Calculated properties

compound; method; remark; hole barrier [eV]
fcc Al(111)/rhombohedral Sb₂TeSe₂(0001) Schottky contact; r²SCAN+rVV10 with HSE06 band edges; this method failed a lab check: a barrier's change between two metals on one substrate; 0.800
tetragonal CoPt(001)/cubic ZrO₂(111) Schottky contact, fit 2; r²SCAN+rVV10 with HSE06 band edges; this method failed a lab check: a barrier's change between two metals on one substrate; 3.63